First-principles data

## Zn2AlO2N (Cmc21)
TASK results
calculated difference between the minimum direct gap and the fundamental gap with the TASK functional: 0.00 eV

## monoclinic Cu2 S3 Si1 Te1 Zn1 (No. 8)
TASK results
calculated difference between the minimum direct gap and the fundamental gap with the TASK functional: 0.03 eV